Within r2SCAN+rVV10, the reaction Si-O + HBr → Si-Br + H-O of one molecule with one Si-O bond in FSG (SiOF) with 7 at.% F (modeled as Si₃₆F₈O₆₈) (at one 1.59 Å bond picked as typical, with the attacked Si bonded to 1 F and 3 O, and the leaving O to 2 Si at an angle of 153° to the bond) (remark: the glass is a bond-switching model; the attacked bond doesn't fully break) is found to have a ΔE_ZPE at the TS (vs. free gas + empty glass) of 0.12 eV and a ZPE correction to the reaction energy (from the gas-phase molecule and pristine glass) of 0.15 eV.